First-principles data

Compound & Space group & Case & Functional & Remark & Result \\
\hline
HfC & Fm$\bar{3}$m, cubic & Mn on the C site, rich limits set by the pure elements or spontaneous vacancies, ignoring other compounds & optB86b-vdW on r²SCAN geometries & not checked against measurements & solution energy (Hf-rich, Mn from bulk Mn) 5.04 eV; solution energy (C-rich, Mn from bulk Mn) 6.46 eV \\
Au interstitial in a-Al$_2$O$_3$ & - & charge +3, Fermi level at mid-gap, mean over cells' lowest sites & DD-PBE0 on r²SCAN geometries & not checked against measurements; a learned potential made the glass & solution energy (against a free Au atom) 2.72 eV \\